Computed values

HfZrO4 in Pc, N on O's site next to Si on Hf's site, polar orthorhombic phase, Hf and Zr in alternate (001) planes, charge 0, spin 1/2, on the O site with 2 Hf and 1 Zr at a mean 2.11 Å, about C1 symmetry, nucleus: O with 1 Si at 1.72 Å, 1 Hf at 2.18 Å and 1 Zr at 2.52 Å, 2.4 Å from the atom with the most spin by HSE (remark: this charge is never the stable one) => p contribution to the site's PAW-sphere spin magnetisation 0.063 electrons
monoclinic ZrO2, Sc–C complex (Sc(Zr)–C(O)), charge 0, spin 1/2, on the O site with 3 Zr at a mean 2.09 Å, about C1 symmetry, nucleus: O with 3 Zr at 2.15 to 2.25 Å and 1 Sc at 2.21 Å, 2.66 Å from the atom with the most spin by HSE (remark: this charge is never the stable one) => p contribution to the site's PAW-sphere spin magnetisation 0.029 electrons
MgO, Ti–Al complex (Ti(Mg)–Al(Mg)), charge 0, spin 3/2, about C2v symmetry, nucleus: O with 1 Al at 1.91 Å, 4 Mg at 2.02 to 2.33 Å and 1 Ti at 2.23 Å, 2.23 Å from the atom with the most spin, mean of 2 alike by HSE => p contribution to the site's PAW-sphere spin magnetisation 0.010 electrons
zircon (ZrSiO4), vacancy–La complex (V(O)–La(Zr)), charge +2, spin 1/2, about C1 symmetry, nucleus: O with 1 Si at 1.65 Å and 2 Zr at 2.19 to 2.29 Å, 2.29 Å from the atom with the most spin by HSE (remark: the defect's images may have set the spin's place) => p contribution to the site's PAW-sphere spin magnetisation 0.267 electrons
InGaZnO4 in P2/m, no. 10, Li–Al complex (Li(Zn)–Al(Zn)), Ga and Zn ordered in rows, charge +1, spin 1/2, about C1 symmetry, nucleus: O with 1 Ga at 1.92 Å, 1 Li at 2.01 Å and 1 Zn at 2.04 Å, with the most spin by HSE => p contribution to the site's PAW-sphere spin magnetisation 0.673 electrons
monoclinic HfO2, W–Sr complex (W(Hf)–Sr(Hf)), charge +1, spin 1/2, about C1 symmetry, nucleus: O with 1 O at 2.07 Å and 4 Hf at 2.21 to 2.49 Å, 2.07 Å from the atom with the most spin by HSE (remark: this charge is never the stable one) => p contribution to the site's PAW-sphere spin magnetisation 0.380 electrons
AlN, vacancy–Li complex (V(N)–Li(Al)), charge -2, spin 1/2, about Cs symmetry, nucleus: N with 4 Al at 1.86 to 1.94 Å, 4.79 Å from the atom with the most spin, mean of 2 alike by HSE => p contribution to the site's PAW-sphere spin magnetisation 0.024 electrons
wurtzite GaN in P63mc, Al on Ga's site next to Mn on Ga's site, charge +1, spin 3/2, about C1 symmetry, nucleus: N with 1 Mn at 1.88 Å and 3 Ga at 2.00 to 2.01 Å, 1.88 Å from the atom with the most spin by HSE => p contribution to the site's PAW-sphere spin magnetisation -0.091 electrons
A-type La2O3, N–Al complex (N(O)–Al(La)), charge 0, spin 1/2, on the O site with 6 La at a mean 2.73 Å, about Cs symmetry, nucleus: O with 4 La at 2.36 to 2.48 Å, 4.75 Å from the atom with the most spin by HSE (remark: this charge is never the stable one) => p contribution to the site's PAW-sphere spin magnetisation 0.016 electrons
cubic Y2O3 in Ia-3, Zn on Y's site, charge -2, spin 1/2, on the Y site with 6 O at a mean 2.28 Å, about C1 symmetry, nucleus: O with 1 Zn at 2.07 Å and 3 Y at 2.23 to 2.30 Å, 2.07 Å from the atom with the most spin by HSE (remark: this charge is never the stable one) => p contribution to the site's PAW-sphere spin magnetisation 0.053 electrons
corundum (Al2O3), O–La complex (O(i)–La(Al)), charge +2, spin 1, about C1 symmetry, nucleus: O with 3 Al at 1.88 to 2.01 Å and 1 O at 2.10 Å, with the most spin by HSE => p contribution to the site's PAW-sphere spin magnetisation 0.485 electrons
α-quartz SiO2, Si-site Os (Os(Si)), charge +2, spin 1, about C2 symmetry, nucleus: O with 1 Si at 1.74 Å and 1 Os at 1.78 Å, 1.78 Å from the atom with the most spin, mean of 2 alike by HSE (remark: the ground state is unsure) => p contribution to the site's PAW-sphere spin magnetisation 0.183 electrons